Simulation summary

SrAuGe in P-6m2 by r2SCAN (remark: metallic, and in good metals electrons carry most of the heat) → bulk over shear modulus 2.20, longitudinal sound speed 3.45 km/s, transverse sound speed 1.84 km/s, mean sound speed 2.05 km/s, Debye temperature 208 K, minimum lattice thermal conductivity 0.46 W/(m K)
AgTaNbS4 in P3m1 by r²SCAN+rVV10 (remark: metallic, and in good metals electrons carry most of the heat) → bulk over shear modulus 2.13, longitudinal sound speed 4.12 km/s, transverse sound speed 2.21 km/s, mean sound speed 2.47 km/s, Debye temperature 277 K, minimum lattice thermal conductivity 0.67 W/(m K)
Y5Cu in P4/mmm by r2SCAN (remark: metallic, and in good metals electrons carry most of the heat) → bulk over shear modulus 1.81, longitudinal sound speed 4.02 km/s, transverse sound speed 2.27 km/s, mean sound speed 2.52 km/s, Debye temperature 244 K, minimum lattice thermal conductivity 0.50 W/(m K)
MgIn4 intermetallic in P4/mmm by r2SCAN (remark: metallic, and in good metals electrons carry most of the heat) → bulk over shear modulus 5.11, longitudinal sound speed 2.93 km/s, transverse sound speed 1.15 km/s, mean sound speed 1.31 km/s, Debye temperature 134 K, minimum lattice thermal conductivity 0.34 W/(m K)
HfZrSi2O8 in I-4m2 by r2SCAN → bulk over shear modulus 2.10, longitudinal sound speed 8.10 km/s, transverse sound speed 4.37 km/s, mean sound speed 4.88 km/s, Debye temperature 656 K, minimum lattice thermal conductivity 1.9 W/(m K)
NiCu6Au intermetallic in P4/mmm by r2SCAN (remark: metallic, and in good metals electrons carry most of the heat) → bulk over shear modulus 2.85, longitudinal sound speed 4.78 km/s, transverse sound speed 2.34 km/s, mean sound speed 2.62 km/s, Debye temperature 341 K, minimum lattice thermal conductivity 1.0 W/(m K)
BeSnSb2 (beryllium tin antimonide) in I-42d by r²SCAN+rVV10 → bulk over shear modulus 1.55, longitudinal sound speed 4.25 km/s, transverse sound speed 2.50 km/s, mean sound speed 2.77 km/s, Debye temperature 272 K, minimum lattice thermal conductivity 0.56 W/(m K)
Mn3Sn(PO4)6 in P1 by r²SCAN+U → bulk over shear modulus 1.31, longitudinal sound speed 6.32 km/s, transverse sound speed 3.89 km/s, mean sound speed 4.29 km/s, Debye temperature 551 K, minimum lattice thermal conductivity 1.5 W/(m K)
Ti2CuSb3 in P-4m2 by r2SCAN (remark: metallic, and in good metals electrons carry most of the heat) → bulk over shear modulus 1.87, longitudinal sound speed 4.85 km/s, transverse sound speed 2.71 km/s, mean sound speed 3.02 km/s, Debye temperature 332 K, minimum lattice thermal conductivity 0.78 W/(m K)
MnPt3Cu intermetallic in Cmcm by r2SCAN (remark: metallic, and in good metals electrons carry most of the heat) → bulk over shear modulus 2.61, longitudinal sound speed 4.38 km/s, transverse sound speed 2.21 km/s, mean sound speed 2.47 km/s, Debye temperature 304 K, minimum lattice thermal conductivity 0.83 W/(m K)
La2CuN in Cmcm by r2SCAN (remark: metallic, and in good metals electrons carry most of the heat) → bulk over shear modulus 2.48, longitudinal sound speed 4.06 km/s, transverse sound speed 2.08 km/s, mean sound speed 2.33 km/s, Debye temperature 250 K, minimum lattice thermal conductivity 0.59 W/(m K)
MgPdPt2O6 in Cmmm by r2SCAN → bulk over shear modulus 2.86, longitudinal sound speed 5.75 km/s, transverse sound speed 2.81 km/s, mean sound speed 3.16 km/s, Debye temperature 421 K, minimum lattice thermal conductivity 1.3 W/(m K)
Zr2Be17 intermetallic in R-3m by r2SCAN (remark: metallic, and in good metals electrons carry most of the heat) → bulk over shear modulus 0.86, longitudinal sound speed 10.3 km/s, transverse sound speed 6.97 km/s, mean sound speed 7.61 km/s, Debye temperature 1074 K, minimum lattice thermal conductivity 3.0 W/(m K)
Ti2Ni3Pt3 intermetallic in Pmmm by r2SCAN (remark: metallic, and in good metals electrons carry most of the heat) → bulk over shear modulus 2.03, longitudinal sound speed 5.40 km/s, transverse sound speed 2.94 km/s, mean sound speed 3.28 km/s, Debye temperature 413 K, minimum lattice thermal conductivity 1.1 W/(m K)
CaPtZnSi2 in I-4m2 by r2SCAN (remark: metallic, and in good metals electrons carry most of the heat) → bulk over shear modulus 2.03, longitudinal sound speed 5.18 km/s, transverse sound speed 2.83 km/s, mean sound speed 3.15 km/s, Debye temperature 363 K, minimum lattice thermal conductivity 0.90 W/(m K)
Y2ScInC (yttrium scandium indium carbide) in P4/mmm by r2SCAN (remark: metallic, and in good metals electrons carry most of the heat) → bulk over shear modulus 1.20, longitudinal sound speed 5.98 km/s, transverse sound speed 3.75 km/s, mean sound speed 4.13 km/s, Debye temperature 438 K, minimum lattice thermal conductivity 0.95 W/(m K)
CuNiFe2Cr8S16 in R3m by r2SCAN → bulk over shear modulus 2.68, longitudinal sound speed 5.95 km/s, transverse sound speed 2.97 km/s, mean sound speed 3.33 km/s, Debye temperature 384 K, minimum lattice thermal conductivity 0.99 W/(m K)
Be4B6O12Se in I-43m by r2SCAN → bulk over shear modulus 1.46, longitudinal sound speed 10.9 km/s, transverse sound speed 6.52 km/s, mean sound speed 7.21 km/s, Debye temperature 1067 K, minimum lattice thermal conductivity 3.3 W/(m K)
Fe2TiO5 (iron titanium oxide) in Cmcm by r²SCAN+U → bulk over shear modulus 2.60, longitudinal sound speed 8.12 km/s, transverse sound speed 4.09 km/s, mean sound speed 4.59 km/s, Debye temperature 606 K, minimum lattice thermal conductivity 1.8 W/(m K)
BaSr2O3 in Immm by r2SCAN → bulk over shear modulus 1.74, longitudinal sound speed 5.31 km/s, transverse sound speed 3.03 km/s, mean sound speed 3.37 km/s, Debye temperature 379 K, minimum lattice thermal conductivity 0.90 W/(m K)
La5Sn2Te2 (lanthanum tin telluride) in Cmce by r²SCAN+rVV10 (remark: metallic, and in good metals electrons carry most of the heat) → bulk over shear modulus 2.16, longitudinal sound speed 3.59 km/s, transverse sound speed 1.92 km/s, mean sound speed 2.15 km/s, Debye temperature 200 K, minimum lattice thermal conductivity 0.40 W/(m K)
ZnNiF4 (zinc nickel fluoride) in P-1 by r²SCAN+U → bulk over shear modulus 2.53, longitudinal sound speed 5.22 km/s, transverse sound speed 2.66 km/s, mean sound speed 2.98 km/s, Debye temperature 396 K, minimum lattice thermal conductivity 1.2 W/(m K)
Cr3Mn3B4 in Amm2 by r2SCAN (remark: metallic, and in good metals electrons carry most of the heat) → bulk over shear modulus 1.18, longitudinal sound speed 8.54 km/s, transverse sound speed 5.39 km/s, mean sound speed 5.93 km/s, Debye temperature 850 K, minimum lattice thermal conductivity 2.5 W/(m K)
C7H6N6O6 in P-1 by r²SCAN+rVV10 → bulk over shear modulus 2.59, longitudinal sound speed 4.06 km/s, transverse sound speed 2.05 km/s, mean sound speed 2.30 km/s, Debye temperature 323 K, minimum lattice thermal conductivity 1.0 W/(m K)
Ag3CuRh2O6 in C2/m by r2SCAN → bulk over shear modulus 4.12, longitudinal sound speed 5.19 km/s, transverse sound speed 2.22 km/s, mean sound speed 2.51 km/s, Debye temperature 323 K, minimum lattice thermal conductivity 1.0 W/(m K)
Ba2MnIr3O12 (barium manganese iridium oxide) in R-3m by r2SCAN (remark: metallic, and in good metals electrons carry most of the heat) → bulk over shear modulus 1.60, longitudinal sound speed 5.40 km/s, transverse sound speed 3.16 km/s, mean sound speed 3.50 km/s, Debye temperature 438 K, minimum lattice thermal conductivity 1.2 W/(m K)
Bi2NiSnO6 (bismuth nickel tin oxide) in P2_1/c by r²SCAN+U → bulk over shear modulus 2.49, longitudinal sound speed 5.20 km/s, transverse sound speed 2.66 km/s, mean sound speed 2.98 km/s, Debye temperature 381 K, minimum lattice thermal conductivity 1.1 W/(m K)
GdPdP in P63/mmc by r2SCAN (remark: metallic, and in good metals electrons carry most of the heat) → bulk over shear modulus 2.44, longitudinal sound speed 4.68 km/s, transverse sound speed 2.41 km/s, mean sound speed 2.70 km/s, Debye temperature 300 K, minimum lattice thermal conductivity 0.74 W/(m K)
Ba7As4O in C2/m by r²SCAN+rVV10 → bulk over shear modulus 2.10, longitudinal sound speed 3.15 km/s, transverse sound speed 1.70 km/s, mean sound speed 1.90 km/s, Debye temperature 171 K, minimum lattice thermal conductivity 0.33 W/(m K)
Li2TeO3 in C2/c by r²SCAN+rVV10 → bulk over shear modulus 1.22, longitudinal sound speed 3.79 km/s, transverse sound speed 2.38 km/s, mean sound speed 2.62 km/s, Debye temperature 330 K, minimum lattice thermal conductivity 0.85 W/(m K)
Sr2AlSbTe5 in Cmc2_1 by r²SCAN+rVV10 → bulk over shear modulus 2.05, longitudinal sound speed 3.34 km/s, transverse sound speed 1.82 km/s, mean sound speed 2.03 km/s, Debye temperature 188 K, minimum lattice thermal conductivity 0.38 W/(m K)
CsZnBr3 (cesium zinc bromide) in C2/m by r²SCAN+rVV10 → bulk over shear modulus 2.05, longitudinal sound speed 2.28 km/s, transverse sound speed 1.24 km/s, mean sound speed 1.38 km/s, Debye temperature 127 K, minimum lattice thermal conductivity 0.25 W/(m K)